Formula; Space group; Case; Functional; Result
Al1 B2 N3; #8; (001)-plane biaxial strain: +1%; r2SCAN+rVV10; "energy relative to the unstrained cell 2.720 meV/atom; mean in-plane stress, positive in tension 5.394 GPa"
orthorhombic CsPbBr3; Pnma; +2.4% uniaxial strain along [100], other dimensions held; PET-OMAD-S+D3(BJ) (machine-learned potential); "energy relative to the unstrained cell 1.551 meV/atom; uniaxial stress, positive in tension 0.576 GPa"
Al2 Se5; #12; -3% [010] uniaxial strain, lateral dimensions fixed; HSE06+D3(BJ); "energy relative to the unstrained cell 7.572 meV/atom; uniaxial stress, positive in tension -3.575 GPa"
F2 O6 P2 Zr1; #164; (0001)-plane biaxial strain: +1%; rVV10; "energy relative to the unstrained cell 1.526 meV/atom; mean in-plane stress, positive in tension 1.775 GPa"
C3 Hf1 Nb1 Ta1; #156; (11-20)-plane biaxial strain: -1.2%; PET-MAD-S 1.6 (machine-learned potential); "energy relative to the unstrained cell 5.181 meV/atom; mean in-plane stress, positive in tension -6.160 GPa"
ordered Si0.5Ge0.5; #115; +3% [100] uniaxial strain, lateral dimensions fixed; MACE-MPA-0 (machine-learned potential); "energy relative to the unstrained cell 8.425 meV/atom; uniaxial stress, positive in tension 3.992 GPa"
F4 Li1 Rh1; #65; uniaxial strain ∥ [010]: -1.2%; PET-MAD-S 1.6 (machine-learned potential); "energy relative to the unstrained cell 0.237 meV/atom; uniaxial stress, positive in tension -0.602 GPa"
ordered Si0.5Sn0.5; #187; +1.6% (0001) biaxial strain, out-of-plane dimension fixed; r²SCAN; "energy relative to the unstrained cell 6.846 meV/atom; mean in-plane stress, positive in tension 2.443 GPa"
1T-PtS2; P-3m1; +1.12% shear strain between [1-100] and [0001]; rVV10; "energy relative to the unstrained cell 0.202 meV/atom; shear stress 0.300 GPa"
Ag1 Cs1 Rb1 Sb1; #40; (001)-plane biaxial strain: -1.5%; r²SCAN; "energy relative to the unstrained cell 2.130 meV/atom; mean in-plane stress, positive in tension -0.574 GPa"
wurtzite-derived Mg2PN3; -; uniaxial strain ∥ [001]: +0.5%; MACE-MPA-0 (machine-learned potential); "energy relative to the unstrained cell 0.147 meV/atom; uniaxial stress, positive in tension 0.858 GPa"
NaCl-type MgSe; -; uniaxial strain ∥ [001]: +1.2%; r2SCAN+D3(BJ); "energy relative to the unstrained cell 1.020 meV/atom; uniaxial stress, positive in tension 1.333 GPa"
wurtzite AlN; P63mc; +1.5% shear strain between [0001] and [1-100]; MS1; "energy relative to the unstrained cell 0.875 meV/atom; shear stress 1.809 GPa"
Al2 Ga1 N4 Y1; #25; uniaxial strain ∥ [010]: +2.4%; r2SCAN+D3(BJ)-ATM; "energy relative to the unstrained cell 2.644 meV/atom; uniaxial stress, positive in tension 2.778 GPa"
Mg2Hg5S7; R3m; +1.5% shear strain between [0001] and [1-100]; r²SCAN; "energy relative to the unstrained cell 0.246 meV/atom; shear stress 0.211 GPa"
Ca1 Te1; #194; uniaxial strain ∥ [1-100]: +1.5%; r²SCAN; "energy relative to the unstrained cell 1.240 meV/atom; uniaxial stress, positive in tension 0.831 GPa"